* Al3P2As in P3m1, at 2 GPa: PET-MAD-S 1.6 (machine-learned potential) volume 21 Å³ per atom
* anti-Ruddlesden–Popper Ca₄As₂O in I4/mmm, +0.75% (100) biaxial strain: hybrid DFT (HSE06) volume 23 Å³ per atom
* Bi₂ZnZr₆ in P6̄2m: WC volume 22 Å³ per atom
* Cu4In3 in I4/mmm: DFT (r2SCAN) volume 16 Å³ per atom